Simulation summary

| Crystal | Space group | Case | expt. | Theory | Remark | Result |
|---|---|---|---|---|---|---|
| Zr₂Ta₃Si₄ | P2₁/c | - | - | DFT (r2SCAN) | - | lattice constant a 6.855 Å; lattice constant b 6.850 Å; lattice constant c 6.699 Å; density 9.366 g/cm³; mean distance to the nearest neighbour 2.564 Å; β of the conventional cell 109.2 ° |
| B2 TiRu | Pm3̄m | - | - | DFT (LDA) | - | density of states within about 0.2 eV of the Fermi level 0.269 states/eV per atom; mean Fermi velocity 6.685 10⁵ m/s |
| NbW₃S₈ | Pm | 2D form, 1 layer thick | - | HSE06+D3(BJ) | - | calculated band gap 0.00 eV |
| Rb2PdBr2ClI | Amm2 | - | - | DFT (PBEsol) | - | formation energy -1.29 eV/atom |
| VSiTe | P4/nmm | Se incorporated on the Te sublattice, substituted fraction x = 1/8 | - | HSE06+D3(BJ) | - | density of states within about 0.4 eV of the Fermi level 0.395 states/eV per atom |
| Y₄CuIn | P2₁/m | (001) slab, 8.4 Å slab | - | HISS | doubtful: it includes the strain energy of another functional's geometry | surface energy 1.25 J/m2 |
| Ca₂Pd₄InSn | - | film with its surfaces parallel to the (101̄0) planes, thickness of about 8 Å, with substitution of the outermost Ca by Mg | - | DFT (PBEsol) | - | mean distance to the nearest neighbour 2.632 Å; height between the outermost atoms 6.241 Å; distance from a replaced site to the nearest atom of the rest of the film 2.573 Å |
| CoNi₂Cu | P4/mmm | (110) slab, 3.5 Å slab | - | hybrid DFT (HSE06) | doubtful: the cells may be in different spin or electronic states, so their differences needn't come from the stated change | density of states within about 0.2 eV of the Fermi level 0.117 states/eV per atom; spin polarisation near the Fermi level 66.09 %; largest spin moment on one atom 2.273 μB |
| CoSeS | P2₁3 | (001) slab, 8.3 Å slab | - | DFT (r2SCAN) | - | density of states within about 0.2 eV of the Fermi level 0.552 states/eV per atom |
| inverse spinel CuGa₂O₄ | Imma | - | CuGa2O4 (amorphous): optical gap = 3.59 eV (film, as-deposited by RF sputtering, not crystallized, Tauc plot) | r2SCAN0 | - | calculated widest gap near the Fermi level 4.325 eV; calculated gap between filled and empty levels 4.325 eV; largest spin moment on one atom 0.801 μB |
| La2NiPtO6 | P21/c | (010) surface, 5.7 Å film | - | hybrid DFT (HSE06) | - | largest spin moment on one atom 0.872 μB |
| ordered Ta₃W₀.₅Mo₀.₅ | I4/mmm | - | - | SOGGA | - | calculated band gap 0.00 eV |
| La3ZrSb5 | P63/mcm | neutral La vacancy, 36-atom cell, from the pure elements | - | DFT (r2SCAN) | - | formation energy 4.53 eV |
| rock-salt ZrN | Fm-3m | Ca substituting for Zr, 1 in 27 | - | rev-vdW-DF2 | - | density of states within about 0.4 eV of the Fermi level 0.297 states/eV per atom |
| Y₂InN | Cmcm | (001) slab, 7.2 Å slab | - | PET-OMat-S (machine-learned potential) | - | surface energy 0.85 J/m2 |
| Hf₃ZrN₄O₂ | Amm2 | - | - | hybrid DFT (HSE06) | - | mean distance from Hf to its 5 nearest neighbours 2.092 Å |
| CdHg6SeTeS5 | Cm | - | - | DFT (LDA) | doubtful: it includes the strain energy of another functional's geometry | formation energy -0.28 eV/atom |
| Fr₂TaSCl₅ | I4mm | neutral Fr vacancy defect, calculated in a cell of 36 atoms | - | DFT (PBEsol) | - | net spin moment of the cell 0.990 μB; largest spin moment on one atom 0.107 μB |
| Nb5V | C2/m | (110) surface, 12.2 Å film | - | DFT (r2SCAN) | - | density of states within about 0.2 eV of the Fermi level 1.233 states/eV per atom |
| TiAu₂Cu | P4/mmm | - | - | PET-OMat-S (machine-learned potential) | without LO-TO splitting | highest zone-center phonon 201 cm-1 |
| MgLa2GeO6 | R-3 | - | - | HISS | - | calculated widest gap near the Fermi level 6.819 eV; calculated gap between filled and empty levels 6.819 eV |
| Hf₅ZrCoIn₂ | Amm2 | - | - | PET-OMat-S (machine-learned potential) | - | formation energy -0.23 eV/atom |
| B₃As₂Sb | I4̄m2 | Sn incorporated on the As sublattice, substituted fraction x = 1/10 | - | DFT (r2SCAN) | - | calculated widest gap near the Fermi level 0.960 eV; calculated gap between filled and empty levels 0.000 eV |
| LiYPo₂ | R3̄m | - | - | hybrid DFT (HSE06) | - | calculated widest gap near the Fermi level 1.410 eV; calculated gap between filled and empty levels 1.410 eV |
| PdIn | Pm3̄m | Ca incorporated on the In sublattice, substituted fraction x = 1/16 | - | BEEF-vdW | doubtful | substitution energy -0.86 eV |
| VAgAl2 | P4/mmm | (110) surface, 7.8 Å film | - | r2SCAN+D3(BJ)-ATM | - | work function 4.43 eV |
| Sc5PBi2As2 | Imm2 | - | - | DFT (r2SCAN) | - | formation energy -1.25 eV/atom |
| Sr₂PtZn₇ | P4̄m2 | neutral Pt-on-Zn antisite defect (site 1 of 5), 30-site supercell, all Δμ = 0 relative to the elemental phases | - | SevenNet-0 (machine-learned potential) | - | formation energy -0.81 eV |
| Mn2Rh3Ge | - | (010) film, about 13 Å thick (on the ordered crystal's own axes), with Fe for the outermost Mn | - | DFT (r2SCAN) | - | density of states within about 0.2 eV of the Fermi level 0.391 states/eV per atom; spin polarisation near the Fermi level 17.46 %; largest spin moment on one atom 4.004 μB |
| SrFeO6I | P312 | - | - | r2SCAN+rVV10 | not the ground state; doubtful | hole mass (harmonic mean over directions) 4.148 m_e |
| IrNi₅Zn₄ | P4/mmm | - | - | DFT (r2SCAN) | - | formation energy -0.18 eV/atom |
| Ba₃La₃As₂PSe₃ | Cm | - | - | hybrid DFT (HSE06) | - | bulk modulus 51 GPa |